Compound	Space group	Functional	Remark	Heat of formation [eV atom⁻¹]
orthorhombic Mg4NiPt2RhSb4	No. 23	DFT-HSE06	doubtful: it includes the strain energy of another functional's geometry	-0.59
tetragonal Ag4CoCu4	No. 139	DFT-PBEsol	not the ground state	0.22